According to r2SCAN+rVV10//rev-vdW-DF2, Cp-covered Si-terminated CoSi₂(111) (1.49 nm² cell) (remark: not checked against measurements) has a mean formation energy per adsorbate (5.4 per nm², against CH4(g) and H2(g)) of 6.72 eV.

According to optB88-vdW//rev-vdW-DF2, an adlayer of OH on Mo(321) (1.11 nm² cell) (remark: at best metastable in rev-vdW-DF2) has a mean formation energy per adsorbate (16.2 per nm², against H2O(g) and H2(g)) of -1.30 eV.

At the rev-vdW-DF2 level, the N(CH₃)₂(ads) layer on C49-TiSi₂(021) (Si-term., a < c < b) (1.36 nm² cell) (remark: not checked against measurements) shows a mean formation energy per adsorbate (5.2 per nm², against CH4(g), NH3(g) and H2(g)) of 1.33 eV and a mean formation energy per adsorbate (5.9 per nm², against CH4(g), NH3(g) and H2(g)) of 1.56 eV.

At the RPBE//rev-vdW-DF2 level, atomic O adlayer on Al/Rh-terminated RhAl(110) (1.01 nm² cell) (remark: not checked against measurements; the surface itself rearranges; at best metastable in rev-vdW-DF2; may be far too high, as forms that rebuild the surface were set aside) shows a mean formation energy per adsorbate (15.8 per nm², against O2(g)) of -2.00 eV.

At the RPBE//rev-vdW-DF2 level, the NH adlayer on the Si-terminated Mo₃Si(110) surface (1.35 nm² cell) (remark: not checked against measurements) shows a mean formation energy per adsorbate (0.7 per nm², against NH3(g) and H2(g)) of 0.12 eV, a mean formation energy per adsorbate (3.0 per nm², against NH3(g) and H2(g)) of 0.09 eV, a mean formation energy per adsorbate (5.9 per nm², against NH3(g) and H2(g)) of 0.09 eV and a mean formation energy per adsorbate (8.9 per nm², against NH3(g) and H2(g)) of 0.19 eV.

According to r2SCAN+rVV10//rev-vdW-DF2, an adlayer of CH3O on Si-terminated HfSi(210) (axes b < c < a) (1.07 nm² cell) (remark: not checked against measurements; the surface itself rearranges; lies above a mixture of thinner and denser layers in rev-vdW-DF2; may be far too high, as forms that rebuild the surface were set aside) has a mean formation energy per adsorbate (13.1 per nm², against CH4(g), H2O(g) and H2(g)) of 0.80 eV.

At the rev-vdW-DF2 level, SiF/Ir(111) (1.03 nm² cell) (remark: the surface itself rearranges) shows a mean formation energy per adsorbate (11.6 per nm², against HF(g), SiH4(g) and H2(g)) of -2.50 eV.

At the RPBE//rev-vdW-DF2 level, atomic chlorine overlayer on the tungsten (110) surface (1.14 nm² cell) shows a mean formation energy per adsorbate (0.9 per nm², against Cl2(g)) of -2.38 eV, a mean formation energy per adsorbate (3.5 per nm², against Cl2(g)) of -2.40 eV, a mean formation energy per adsorbate (5.3 per nm², against Cl2(g)) of -2.33 eV, a mean formation energy per adsorbate (7.0 per nm², against Cl2(g)) of -2.16 eV, a mean formation energy per adsorbate (8.8 per nm², against Cl2(g)) of -2.06 eV and a mean formation energy per adsorbate (10.5 per nm², against Cl2(g)) of -1.89 eV.

At the RPBE//rev-vdW-DF2 level, the SiH₃ overlayer on NiSi(010) (mixed Ni/Si termination, b < a < c) (1.16 nm² cell) (remark: not checked against measurements) shows a mean formation energy per adsorbate (3.5 per nm², against SiH4(g) and H2(g)) of -0.40 eV, a mean formation energy per adsorbate (4.3 per nm², against SiH4(g) and H2(g)) of -0.37 eV, a mean formation energy per adsorbate (5.2 per nm², against SiH4(g) and H2(g)) of -0.31 eV and a mean formation energy per adsorbate (6.9 per nm², against SiH4(g) and H2(g)) of -0.11 eV.

According to r2SCAN+rVV10//rev-vdW-DF2, an adlayer of NH on Co(0001) (0.85 nm² cell) (remark: not checked against measurements; its magnetic state may differ from rev-vdW-DF2's) has a mean formation energy per adsorbate (16.5 per nm², against NH3(g) and H2(g)) of 0.58 eV and a mean formation energy per adsorbate (18.8 per nm², against NH3(g) and H2(g)) of 0.78 eV.

At the optB88-vdW//rev-vdW-DF2 level, the CN adlayer on the Al-terminated Al₃Ta(110) surface (1.4 nm² cell) (remark: not checked against measurements; the surface itself rearranges; lies above a mixture of thinner and denser layers in rev-vdW-DF2) shows a mean formation energy per adsorbate (2.9 per nm², against CH4(g), NH3(g) and H2(g)) of 1.97 eV.

According to r2SCAN+rVV10//rev-vdW-DF2, CH₃CH(CH₂)CH₃ adlayer on the Al/Ni-terminated NiAl(110) surface (0.94 nm² cell) (remark: not checked against measurements) has a mean formation energy per adsorbate (1.1 per nm², against CH4(g) and H2(g)) of 2.78 eV, a mean formation energy per adsorbate (2.1 per nm², against CH4(g) and H2(g)) of 2.79 eV, a mean formation energy per adsorbate (3.2 per nm², against CH4(g) and H2(g)) of 2.74 eV, a mean formation energy per adsorbate (4.3 per nm², against CH4(g) and H2(g)) of 2.77 eV and a mean formation energy per adsorbate (5.3 per nm², against CH4(g) and H2(g)) of 3.13 eV.

According to r2SCAN+rVV10//rev-vdW-DF2, an acetylacetonate (acac) adlayer on Al/Co-terminated CoAl(110) (0.91 nm² cell, acac: acetylacetonate) (remark: not checked against measurements; the program warned about an electronic state; the slab's lower magnetic state isn't used) has a mean formation energy per adsorbate (2.2 per nm², against CH4(g), H2O(g) and H2(g)) of 3.81 eV.

At the optB88-vdW//rev-vdW-DF2 level, adsorbed O atoms on γ-TiAl(110) with Al termination (1.37 nm² cell) (remark: not checked against measurements; the surface itself rearranges; lies above a mixture of thinner and denser layers in rev-vdW-DF2) shows a mean formation energy per adsorbate (6.6 per nm², against O2(g)) of -4.66 eV, a mean formation energy per adsorbate (8.8 per nm², against O2(g)) of -4.69 eV, a mean formation energy per adsorbate (11.0 per nm², against O2(g)) of -4.73 eV, a mean formation energy per adsorbate (13.1 per nm², against O2(g)) of -4.76 eV, a mean formation energy per adsorbate (15.3 per nm², against O2(g)) of -4.76 eV and a mean formation energy per adsorbate (17.5 per nm², against O2(g)) of -4.77 eV.

According to RPBE//rev-vdW-DF2, atomic oxygen overlayer on the ruthenium (10-15) surface (1.35 nm² cell) (remark: the surface itself rearranges; lies above a mixture of thinner and denser layers in rev-vdW-DF2) has a mean formation energy per adsorbate (20.7 per nm², against O2(g)) of -1.30 eV.

According to optB88-vdW//rev-vdW-DF2, atomic phosphorus overlayer on the rhodium (111) surface (1.01 nm² cell) has a mean formation energy per adsorbate (1.0 per nm², against PH3(g) and H2(g)) of -2.18 eV, a mean formation energy per adsorbate (4.0 per nm², against PH3(g) and H2(g)) of -2.15 eV, a mean formation energy per adsorbate (6.0 per nm², against PH3(g) and H2(g)) of -2.09 eV, a mean formation energy per adsorbate (7.9 per nm², against PH3(g) and H2(g)) of -1.94 eV, a mean formation energy per adsorbate (9.9 per nm², against PH3(g) and H2(g)) of -1.63 eV and a mean formation energy per adsorbate (11.9 per nm², against PH3(g) and H2(g)) of -1.34 eV.